DFT results

hexagonal MoAsF in P-6m2 was studied in MS2, where its density of states within about 0.2 eV of the Fermi level equals 0.606 states/eV per atom and its largest spin moment on one atom equals 0.000 μB.

Within DFT-PBEsol, rhombohedral KLiTa2O6 in R32 (P = 8 GPa) is found to have a change in volume of -5.200 %.

trigonal SiGe11 in P3m1 (+1.5% [11-20] uniaxial strain) was studied in DFT-PBEsol, where its theoretical band gap equals 0.00 eV.

monoclinic PbGeO2 in Cm (P = 8 GPa) was studied in rev-vdW-DF2 (remark: doubtful), where its hole mass (harmonic mean over directions) equals 2.063 m_e.

orthorhombic PtNi3Si4 in Cmmm was studied in DFT-PBE, where its density of states within about 0.2 eV of the Fermi level equals 0.330 states/eV per atom.

Within DFT (LDA), rhombohedral GaBAsSb in R3m is found to have a formation energy of 0.24 eV/atom.

zinc-blende ZnSe was studied in HSE06@PBE, where its theoretical smallest direct gap equals 2.339 eV. In the lab, it shows a band gap of 2.7 eV (bulk).

orthorhombic ordered Hf0.5Ti0.5O2 in Pmn2_1 (P = 4 GPa) was studied in DFT-PBE, where its theoretical smallest direct gap equals 2.176 eV.

Within DFT-PBE, rhombohedral germanium(II) sulfide in R3m is found to have a lowest optical phonon at the zone centre (negative if imaginary) of 127.9 cm⁻¹.

Within GW (G₀W₀@PBE), tetragonal hafnium(IV) oxide in P4_2/nmc is found to have a theoretical band gap of 6.33 eV. When HfO2 (phase not stated) is measured, the band gap is 5.68 eV.

lepidocrocite (HFeO2) in Cmcm (P = 2.5 GPa) was studied in LAK (remark: not the ground state), where its net magnetic moment equals 1.25 μB/atom.

cubic ordered ZnSe0.25S0.75 in P-43m was studied in DFT (r2SCAN) (remark: without LO-TO splitting), where its highest zone-center phonon frequency equals 312 cm-1.